Computed values

double-layer RhTe$_{2}$ | r2SCAN+rVV10 (remark: this method failed a lab check: work of separation) | work of separation: 0.82 J/m²
Pn-3m Ag2O(110) on Fd-3m Si(110) | r2SCAN+rVV10 | work of separation: 3.14 J/m² | shortest distance across: 1.65 Å | interface dipole: -0.57 eV